DFT results

crystal; symmetry; system; experiment; theory; remark; calculated VBM–CBM gap [eV]
SrCuMnSe3; P21/m; (010)-oriented surface, d_slab = 3.9 Å; -; HSE06 hybrid DFT; doubtful; 0.2
Rh2O3(II)-type Ga2O3; -; (010)-oriented surface, d_slab = 5.0 Å; bulk Ga2O3 (β, C2/m): optical gap 4.55 eV (single crystal, (010) face, UV transmission); DFT (PBEsol); -; 1.3
MgCd4Se5; I-4; (100) surface, 9.6 Å film; -; HSE06 hybrid DFT; -; 1.7
Pt2PTe3; P-3m1; -; -; optB88-vdW; -; 0.0